Simulation summary

DFT-PBEsol gives a neutral C vacancy (V(C)) in Si₅C in P2/m, No. 10 (48-atom cell) an electronic DOS in a window of about ±0.4 eV centered on the Fermi energy of 0.187 states/eV per atom.

HISS predicts that a (100)-oriented surface of GdPd₂Si in Pnma, No. 62 (7.3 Å film) has a WF of 4.5 eV.